First-principles data

* AlGa2ScO6 (R3, rhombohedral): DFT-PBEsol lowest optical phonon at the zone centre (negative if imaginary) 172.2 cm⁻¹, mean electronic relative permittivity 4.243, long-wavelength refractive index (mean over directions) 2.060, birefringence (extraordinary less ordinary index) -0.058
* Cu2AgCo (C2/m, monoclinic): MACE-MPA-0 (machine-learned potential) lowest optical phonon at the zone centre (negative if imaginary) 93.45 cm⁻¹
* Hf3SrBa2O9 (P-3m1, trigonal): SevenNet-l3i5 (machine-learned potential) lowest optical phonon at the zone centre (negative if imaginary) -45.22 cm⁻¹
* willemite-II silicon nitride (I-43d, cubic): DFT-PBEsol lowest optical phonon at the zone centre (negative if imaginary) 273.1 cm⁻¹, mean electronic relative permittivity 4.732, long-wavelength refractive index (mean over directions) 2.175, birefringence (extraordinary less ordinary index) 0.000; vs expt.: Si3N4 (amorphous, noncrystalline): refractive index = 1.998 (at 1240 nm); Si3N4 (phase not stated): electronic permittivity = 4
* Nb3Ta3C2P4 (P-3m1, trigonal): MACE-MPA-0 (machine-learned potential) lowest optical phonon at the zone centre (negative if imaginary) 31.94 cm⁻¹
* Ni3Pd3Mn2 (P4mm, tetragonal): PET-OMat-S (machine-learned potential) lowest optical phonon at the zone centre (negative if imaginary) 113.0 cm⁻¹
* CdSnO3 (R32): PBE+D3 lowest optical phonon at the zone centre (negative if imaginary) 92.12 cm⁻¹
* Ga3In3N4As2 (P3m1, trigonal): PET-OMAD-S (machine-learned potential) lowest optical phonon at the zone centre (negative if imaginary) 40.47 cm⁻¹
* B2 ruthenium aluminide (Pm-3m, cubic), -0.75% equibiaxial strain in (111): PET-MAD-S 1.6 (machine-learned potential) lowest optical phonon at the zone centre (negative if imaginary) 316.8 cm⁻¹
* YPbPI2 (P-6m2), at 2 GPa: PET-OMAD-S+D3(BJ) (machine-learned potential) lowest optical phonon at the zone centre (negative if imaginary) -148.6 cm⁻¹
* CdHg4ZnTe6 (Cm): DFT-PBEsol lowest optical phonon at the zone centre (negative if imaginary) 22.37 cm⁻¹
* YScO3 (P3m1, trigonal): DFT-PBEsol lowest optical phonon at the zone centre (negative if imaginary) 158.2 cm⁻¹, mean electronic relative permittivity 4.830, long-wavelength refractive index (mean over directions) 2.198, birefringence (extraordinary less ordinary index) -0.066